{"formula": "TcN", "sg": "Pm-3m, #221", "case": "at 3 GPa", "xc": "DFT (PBEsol)", "volume [A^3/atom]": 10.6}
{"formula": "ordered Cd0.5Zn0.5S", "sg": "P3m1, #156", "case": "+1.5% biaxial strain in the (11-20) plane", "xc": "PBEsol+D3", "calculated bandgap [eV]": 1.12}
{"formula": "MgZn3O4", "sg": "Amm2", "case": "+1% uniaxial strain along [100]", "xc": "DFT (PBEsol)", "orientationally averaged effective hole mass (harmonic average) [m_0]": 0.602, "E_strain [meV per atom]": 0.462, "uniaxial stress σ (positive in tension) [GPa]": 1.179}
{"formula": "wurtzite MnO", "case": "spins alternating (0001) planes", "xc": "LAK", "remark": "doubtful: it includes the strain energy of another functional's geometry", "energy relative to the FM-initialized state [meV per Mn atom]": -55.70}
{"formula": "LaAu3SiAl", "sg": "P2/m, #10", "xc": "DFT (PBE)", "volume [A^3/atom]": 19.9}
{"formula": "Er3V11B4", "sg": "P6/mmm, #191", "xc": "DFT (PBE)", "formation energy from the elements [eV atom⁻¹]": -0.09}
{"formula": "HfSnS2Se2", "case": "2D sheet, +1% uniaxial strain along a shortest lattice vector", "xc": "DFT (r2SCAN)", "remark": "doubtful", "CBM depth below vacuum [eV]": 6.12}
{"formula": "Ge3C", "sg": "P-4m2", "xc": "PET-OMAD-S (machine-learned potential)", "lowest ω_opt(Γ) (< 0 if imaginary) [1/cm]": 118.1}
{"formula": "Nb3ReS4Se4", "sg": "P3m1, #156", "case": "-2% biaxial strain in the (0001) plane", "xc": "GFN1-xTB (tight binding)", "remark": "doubtful: it relaxed to a cell whose proportions differ from the given one's by over 8%", "volume [A^3/atom]": 16.5}
{"formula": "GaBP2", "sg": "P-4m2, #115", "case": "on the lattice of InBP2", "xc": "PET-OMat-S (machine-learned potential)", "remark": "without LO-TO splitting", "maximum zone-center phonon frequency (no LO-TO splitting) [1/cm]": 584}
{"formula": "ordered Ge0.125Si0.875", "sg": "P-43m, #215", "case": "-1% uniaxial strain along [111]", "xc": "DFT (PBE)", "lowest ω_opt(Γ) (< 0 if imaginary) [1/cm]": 116.7}
{"formula": "WMoRu5Ir", "sg": "Amm2", "xc": "PET-OMat-S (machine-learned potential)", "lowest ω_opt(Γ) (< 0 if imaginary) [1/cm]": 98.90}